According to r2SCAN meta-GGA, hexagonal Y3PdAg2In3 [P-62m] has a real part of the relative permittivity at 633 nm of 0.52 and an imaginary relative permittivity (2nk) at 633 nm of 15.
According to r2SCAN meta-GGA, SrCaCuGe3 [Fmmm] has a CIELAB lightness of 73, a CIELAB a* of -1, a b* (CIELAB color) of -2 and a colour coordinate C* (CIELAB) of 2.
According to r2SCAN meta-GGA, hexagonal La6IrGe2 [P-62m] has a CIELAB lightness of 76, a CIELAB a* of 3, a b* (CIELAB color) of 2 and a colour coordinate C* (CIELAB) of 4.
At the r2SCAN meta-GGA level, cubic HfCu4Sn [F-43m] shows a Bader volume averaged over Hf sites of 14.7 Å^3, a Bader volume averaged over Cu sites of 13.2 Å^3 and a Bader volume averaged over Sn sites of 20.2 Å^3.
According to r2SCAN shifted to the HSE06 gap, CaYAl3O7 [P21] has a principal refractive index at 589 nm (4° from a) of 1.72, a refractive index at 589 nm for light polarized along b of 1.73 and a RI at 589 nm (close to the ab-plane normal) of 1.74.
At the r2SCAN shifted to the HSE06 gap level, orthorhombic SrPdS2 [Cmcm] shows a calculated absorption onset energy minus bandgap of 0.28 eV, a lowest photon energy with direct absorption coefficient α_dir ≥ 10 μm⁻¹ of 2.64 eV, an α_dir(589 nm) of 3.5 per μm and a theoretical maximum power conversion efficiency of a 0.5 μm thick solar cell from direct absorption of 23.4 %.
According to r2SCAN shifted to the HSE06 gap, CsHg2F5 [Immm] has a RI (long-wavelength limit) of 1.71, an electronic contribution to the dielectric constant of 2.92, a real refractive index (589 nm) of 1.74, a birefringence in the long-wavelength limit of 0.048, a birefringence at 589 nm of 0.058 and an Abbe value of 33.
At the r2SCAN meta-GGA level, orthorhombic ZrPdGe [Pnma] shows a N_4d(EF) of Zr in states/(eV·Zr atom) of 0.12, a N_4d(EF) of Pd in states/(eV·Pd atom) of 0.031, a N_4s(EF) of Ge in states/(eV·Ge atom) of 0.001 and a N_4p(EF) of Ge in states/(eV·Ge atom) of 0.022.
At the r2SCAN shifted to the HSE06 gap level, orthorhombic La3BO3N2 [Pnma] shows a RI at 589 nm (along a) of 2.28, a refractive index at 589 nm for light polarized along b of 2.28 and a n (E ∥ c, λ = 589 nm) of 2.37.
According to r2SCAN shifted to the HSE06 gap+SOC, tetragonal Sr4BiNTe [I4mm] has an ordinary-ray index of refraction at a wavelength of 589 nm of 3.09 and a n (E ∥ c, λ = 589 nm) of 2.96.
According to r2SCAN meta-GGA, orthorhombic Sn2GeAsP2 [Fmm2] has an interband part of Im ε(ω) at a photon energy of 3 eV of 22 and an interband part of Im ε(ω) at a photon energy of 5 eV of 9.6.
According to r2SCAN+rVV10, hexagonal Y6GaSb2 [P-62m] has a site-projected magnetic moment of Ga of -0.10 μB.